First-principles data

## a-In–Ga–Zn–O with cation ratio In:Ga:Zn = 4:2:3, O atom (neighbours Ga at 2.04 Å (which has 5 O), Zn at 2.06 Å (4 O), In at 2.11 Å (4 O), In at 2.26 Å (6 O); 2.77 Å from the defect) at an O vacancy (charge +2; the missing O was bonded to 1 In, 1 Ga and 1 Zn; nearest metals In at 2.3 Å, Zn at 2.7 Å, Zn at 2.7 Å, Ga at 3.2 Å and Ga at 3.4 Å), broadened by 1 eV, energy scale aligned to the experimental peak of ZnO
r2SCAN with half a core hole results
remark: such values missed their lab check; a learned potential made the glass; includes a lasting rearrangement of the glass
O K-edge XANES onset energy at σ = 0.25 Mb: 530.54 eV
center of gravity of the O K-edge absorption from 528 to 548 eV: 538.71 eV
O K-edge XANES peak energy (peak 1 of 3): 534.4 eV
O K-edge photoabsorption peak location (no. 2 of 3): 541.1 eV
O K-edge absorption peak energy (3rd of 3 peaks): 543.6 eV

## low-cristobalite SiO$_{2}$ (101) facet terminated by single silanols at 4.9/nm², C atom (in C4H12NOSi; bonded to 2 H, N and C; one of 2 alike) of the adsorbed product of the step O-SiH2(NEt2)* + N2O → O-SiH(NEt2)(OH)* + N2 (earlier: SiH2(NEt2)2 binds at O-H and loses NEt2 as HNEt2), at a coverage of 0.61/nm²
HSE06 ΔSCF on r2SCAN+rVV10 geometries results
remark: not checked against measurements; the product may have lower forms
C 1s XPS binding-energy shift from gaseous BDEAS C bonded to 2 H, N and C: -0.18 eV

## Si vacancy near the Si$_{3}$N$_{4}$/Si(001) interface, 1.2 Å into the Si from interface 1, at a site bonded to 2 N + 2 Si
hybrid DFT (HSE06) results
remark: one site in one model; the defect moves or rebonds away from this site; its rebonding leaves an atom further out short of a bond
total spin magnetization in charge state -2: 0.00 μ_B
d$_{min}$(N-Si) across the vacancy, q = -2: 1.74 Å

## sapphire (Al$_{2}$O$_{3}$), Cu–Ga defect pair (Cu$_{i}$–Ga$_{Al}$), charge +3, spin 1, about C1 symmetry, nucleus: O with 4 Al at 1.91 to 2.12 Å and 1 Cu at 1.92 Å, 1.92 Å from the atom with the most spin, the lower in isotropic coupling's size of 2 such
hybrid DFT (HSE06) results
¹⁷O HFC principal value A$_{ii}$ (lowest in magnitude): -3.92 MHz
intermediate-magnitude principal value of the ¹⁷O hyperfine tensor: -4.00 MHz
¹⁷O A-tensor eigenvalue of largest magnitude: -48.0 MHz
core-polarization contribution to the ¹⁷O isotropic hyperfine coupling constant: 11.5 MHz